Computed values

amorphous-phase MgSiO₃, reaction Mg-O + HF → Mg-F + H-O of one molecule with one Mg-O bond, at one 1.86 Å bond picked for a low transition state, with the attacked Mg bonded to 5 O, and the leaving O to 1 Si and 1 Mg at an angle of 148° to the bond, in the product | r2SCAN+rVV10 (remark: a learned potential made the glass; the molecule falls apart with no barrier; the attacked bond doesn't fully break) | net Bader charge of the magnesium atom under attack 1.70 e | Bader effective charge of the departing O atom -1.53 e | Bader charge on the F atom of the molecule -0.83 e | Bader charge q(H) of the transferred atom 0.68 e